Simulation summary

INT2 for Si–O cleavage by H3PO4 in the SiO2 cluster model Si(OH)F2-OSiH3 in aqueous solution (6 further explicit waters, etchant at 1 mol/L, associative path; at this point: adduct) was studied in B3LYP-D4/C-PCM, where its length of the Si–O bond to the leaving group equals 1.930 Å.
the third TS in the aqueous-phase acid hydrolysis of the Si-O bond of SiF3-OSi(OH)3 (a cluster model of SiO2) with H3O⁺ (2 further explicit waters, etchant at 1 mol/L, associative path; at this point: H transfer) was studied in B3LYP-D4/C-PCM, where its length of the Si–O bond to the leaving group equals 1.807 Å and its unsigned wavenumber of the imaginary mode equals 434 cm-1.